[DFT-r2SCAN] non-crystalline InGaZnO4 formed by cooling at 270 kelvin per picosecond, O atom (bonded to 2 In and 2 Zn; 3.94 Å from the defect) at interstitial H (charge -1; as H on metal; nearest metals In at 1.9 Å, In at 1.9 Å, Zn at 2.9 Å, Ga at 3.1 Å and Zn at 3.7 Å) (remark: not checked against measurements; a learned potential made the glass; usually not the lowest form at this charge; without the cell's charged background, about 0.2 eV higher per unit of positive charge; with the core hole its sign may differ): O 1s binding energy shift without final-state effects, relative to the O average in the defect-free film = -0.15 eV, initial-state oxygen 1s core-electron binding energy minus that of the same atom without the defect = -0.16 eV